MgZn6O7 [Imm2], +2% biaxial strain in the (001) plane; DFT (PBE); unit-cell edge length a 3.341 Å; b lattice parameter 23.35 Å; c lattice constant 4.473 Å; density ρ 5.030 g/cm^3; average nearest-neighbor distance 2.005 Å; minimum distance from Mg to its nearest neighbors 1.988 Å